DFT results

MnTe2 in Pnnm, (100) surface, ending in Te over Mn by DFT-r2SCAN -> electron work function 5.27 eV
Ti2MnCoRh2Ga2 in P-4m2, tetragonal, (101) surface plane, terminated by 2 Ti over 2 Rh by DFT-r2SCAN -> electron work function 3.34 eV
Ca2Rh5B4 in Fmmm, orthorhombic, (010) surface plane, terminated by a half layer of Ca2Rh over 2 B by DFT-r2SCAN -> electron work function 3.15 eV
Cu3Au-type MnNi3, (100) surface plane, terminated by 2 Ni over MnNi by DFT-r2SCAN -> electron work function 4.60 eV
Zr4NbC5 in I4/mmm, tetragonal, (101) surface plane, terminated by a half layer of C over Zr, C, Zr, C and Nb by DFT-r2SCAN -> electron work function 3.26 eV
SrNi2Ge in P63/mmc, hexagonal, (0001) surface plane, terminated by Ni over Ge by DFT-r2SCAN -> electron work function 4.96 eV
VMoC in P3m1, trigonal, (0001) surface plane, terminated by V over C by DFT-r2SCAN -> electron work function 4.53 eV
Pd5Se in C2/m, monoclinic, (001) surface plane, terminated by Pd over Pd and Pd by DFT-r2SCAN -> electron work function 4.83 eV